[DFT-r2SCAN] ScIr2B2 (I4/mmm, #139): net spin moment = 0.00 μB per atom
[the relaxation of a second structure type (r²SCAN+rVV10)] actinium nitride (P63mc, #186): DFT bandgap shift ΔE_g on going to the rocksalt phase = -0.24 eV, ΔV/V for the transformation to the NaCl-type structure = -14.9 %
[r²SCAN+DMFT at 600 K with a fixed double counting, paramagnetic] YMn2Co4Ge6 (Cmmm, #65), double counting: fixed, bands: r2scan, kelvin: 600: band gap of the paramagnetic state from DMFT = 0.0 eV, largest long-time local moment (z component, paramagnetic DMFT) = 2.35 μ_B, highest DMFT-calculated instantaneous local moment along the quantization axis = 2.85 μ_B
[r²SCAN+rVV10] BaSnS2 (P21/c, #14): B_0 = 33 GPa
[DFT-r2SCAN] Ca2CoIrO6 (010) (P21/c, #14): specific surface energy = 1.18 J/m^2
[DD-r²SCANH with spin-orbit coupling] Ag2HgSiSeS3 (Cm, #8): theoretical band-gap energy = 1.49 eV
[r²SCAN+U] rhombohedral bismuth ferrite: net spin moment = 0.00 μB per atom [lab value: BiFeO3 (perovskite): saturation moment per atom 0.01 μB (in a saturating field, 5 K, weak ferromagnetism of canted antiferromagnet, epitaxial film, SQUID magnetometry)]
[DFT-HSE06] Mg4ZnO5 (I4/m, #87): net spin moment = 0.00 μB per atom
[DFT-r2SCAN] Tl2HfS3 (P21/m, #11), V(S)[0] center: formation energy of a vacancy of the most electronegative species = 2.86 eV, net magnetic moment of the vacancy supercell relative to the pristine supercell = 0.00 μ_B
[DFT-HSE06] LiNi2O4 (Imma, #74): theoretical band-gap energy = 1.84 eV
[DFT-r2SCAN] rock-salt barium sulfide (100) (Fm-3m, #225): ionization potential = 4.41 eV [lab value: BaS (cubic, Fm-3m): ionisation energy 4.9 eV (298 K, photoelectric threshold)]
[DFT-HSE06] Cu2ZnGeTeS3 (Cm): theoretical band-gap energy = 1.13 eV